At the r2SCAN level, an extra Sr atom in hydrogenated amorphous silicon carbonitride (SiCN:H) with 39% H (charge 0, mean over cells) (remark: the glass is a bond-switching model) shows a Bader atomic charge of Sr at the TS of the hop of 1.59 e, a total spin moment at the transition state (TS) of the hop of 0 μB, a distance from Sr to its nearest atom at the transition state of migration of 2.20 Å and an E_strain of the glass (transition state of migration) of 5.42 eV.

According to r2SCAN, Sr_i in amorphous InGaZnO₄ (charge +2, mean over cells) (remark: a learned potential made the glass) has a Bader atomic charge of Sr at the migration starting point of 1.63 e, a net magnetic moment (spin) before the hop of 0 μB, a nearest-neighbor distance of Sr in the initial state of migration of 2.39 Å and a host strain energy at the start of the migration path of 2.66 eV.

At the r2SCAN+rVV10 level, one Sr atom on free-standing monolayer h-BN with a six-atom hole (one ring) (where it lands) shows a Bader effective charge of Sr, positive for electron loss of 1.57 e, a Hirshfeld atomic spin moment, Sr of 0.00 μB, a net magnetic moment (spin) of 0 μB, a shortest Sr–N interatomic distance of 2.58 Å and a shortest Sr–B interatomic distance of 2.88 Å.

At the r2SCAN+rVV10 level, one Sr atom on free-standing graphene with a N-substituted C monovacancy (3 N atoms replacing the rim atoms) (where it lands) shows a Bader effective charge of Sr, positive for electron loss of 1.56 e, a Hirshfeld atomic spin moment, Sr of 0.00 μB, a net magnetic moment (spin) of 0 μB and a shortest Sr–N interatomic distance of 2.32 Å.

According to r2SCAN+rVV10, one Sr atom on a free-standing 1H-MoS₂ sheet with a MoS3 vacancy complex cut from the top side, three S neighbours of the missing Mo being absent (where it lands from above) has a Bader effective charge of Sr, positive for electron loss of 1.56 e, a Hirshfeld atomic spin moment, Sr of 0.00 μB, a net magnetic moment (spin) of 0 μB, a shortest Sr–S interatomic distance of 3.02 Å and a shortest Sr–Mo interatomic distance of 3.26 Å.